First-principles data

1. Ta2NiIrPt2Zn2 in C222, +0.8% biaxial strain in the (001) plane: PBEsol density of states within about 0.2 eV of the Fermi level 0.613 states/eV per atom, energy relative to the unstrained cell 2.510 meV/atom, mean in-plane stress, positive in tension 3.410 GPa
2. tetragonal Ag4H3F in No. 139: WC density of states within about 0.2 eV of the Fermi level 0.058 states/eV per atom